DFT results

compound, symmetry, case, method, remark, ΔE_sub [eV]
Pt7ZnSi2, "I4/mmm, tetragonal", "silver at the platinum position (Ag_{Pt}) (11-fold site), 1 out of 21", optB88-vdW, doubtful: it includes the strain energy of another functional's geometry, 0.70
Ag2CdSiS3Se, "Cm, monoclinic", "antimony at the selenium position (Sb_{Se}), 1 out of 4", DFT-HSE06, doubtful: it includes the strain energy of another functional's geometry, 1.98
TiMo2TaSi4, Pmm2, "W substituting for Mo (next to 2 Mo, 6 Si and 4 Ta), 1 in 8", DFT-HSE06, doubtful: it includes the strain energy of another functional's geometry, 0.45
silver gallium selenide, "P-4m2, tetragonal", "zinc at the gallium position (Zn_{Ga}), 1 out of 8", mBEEF, doubtful: it includes the strain energy of another functional's geometry, 0.42
chromium(III) selenide, "P-31c, trigonal", "platinum at the chromium position (Pt_{Cr}) (site 2 of 3), 1 out of 16", DFT-PBEsol, -, 0.90
PbSnS2, "P-1, triclinic", "gold at the tin position (Au_{Sn}), 1 out of 8", AM05, doubtful: it includes the strain energy of another functional's geometry, 1.29
C14 Be2W, "P63/mmc, hexagonal", "tantalum at the tungsten position (Ta_{W}), 1 out of 12", DFT (LDA), doubtful: it includes the strain energy of another functional's geometry, 0.33
CoAl2, "P4/mmm, tetragonal", "germanium at the aluminum position (Ge_{Al}), 1 out of 16", PET-OMat-S (machine-learned potential), -, 0.60
RhCo7, "P-6m2, hexagonal", "iridium at the cobalt position (Ir_{Co}) (site 1 of 3), 1 out of 21", DFT-r2SCAN, doubtful: it includes the strain energy of another functional's geometry, -0.11
Ba2ZnNAs, "P21/m, monoclinic", "copper at the zinc position (Cu_{Zn}), 1 out of 8", DFT-r2SCAN, doubtful, 1.02
Hf2Cu2Ga, "P4/mbm, tetragonal", "germanium at the gallium position (Ge_{Ga}), 1 out of 6", r2SCAN+SOC, doubtful: it includes the strain energy of another functional's geometry, -0.09
Ba2LaNbO6, "C2/m, monoclinic", "manganese at the niobium position (Mn_{Nb}), 1 out of 4", DFT-PBEsol, -, 5.49
Sr2Ag2SeTeF2, "P4mm, tetragonal", "yttrium at the strontium position (Y_{Sr}) (site 1 of 2), 1 out of 8", DFT-HSE06, doubtful: it includes the strain energy of another functional's geometry, 1.50
Cu3Sn, "P63/mmc, hexagonal", "tantalum at the copper position (Ta_{Cu}), 1 out of 18", SCAN+rVV10, doubtful: the cell isn't fully relaxed, 1.29
TiAu4, "C2/m, monoclinic", "lithium at the gold position (Li_{Au}), 1 out of 24", r2SCAN+SOC, doubtful: it includes the strain energy of another functional's geometry, -0.67
In4GaAlSb6, "C2, monoclinic", "silicon at the indium position (Si_{In}) (site 2 of 4), 1 out of 12", DFT-r2SCAN, doubtful: a reported test of magnetic order or of stability may not show what is said of it, 1.11
CuAlSSe, "I212121, orthorhombic", "germanium at the aluminum position (Ge_{Al}), 1 out of 8", DFT (LDA), doubtful: it includes the strain energy of another functional's geometry, 2.57
Ti5MnIr6, P2/m, "Hf substituting for Ti (next to 8 Ir and 4 Ti), 1 in 10", r2SCAN+rVV10, not the ground state; doubtful: it includes the strain energy of another functional's geometry, 0.13
Hf3Nb4C2N5, "P1, triclinic", "phosphorus at the nitrogen position (P_{N}) (site 3 of 5), 1 out of 10", SevenNet-0 (machine-learned potential), -, 2.64
ordered Cs0.5Rb1.5ZnSn, "Pm, monoclinic", "lithium at the zinc position (Li_{Zn}), 1 out of 8", vdW-DF2, doubtful: it includes the strain energy of another functional's geometry, 0.32
Ga7AlN5As3, "P1, triclinic", "carbon at the nitrogen position (C_{N}) (site 3 of 5), 1 out of 10", PET-OMAD-S (machine-learned potential), -, 1.38
RuAl2, "I4/mmm, tetragonal", "rhodium at the aluminum position (Rh_{Al}), 1 out of 18", DFT-r2SCAN, -, 0.68
Co4NiCu, P-6, "Pd substituting for Cu, 1 in 6", AM05, doubtful: it includes the strain energy of another functional's geometry, -0.08
Nb3Si2, "P4/mbm, tetragonal", "iridium at the niobium position (Ir_{Nb}) (6-fold site), 1 out of 18", DFT-HSE06, -, 1.21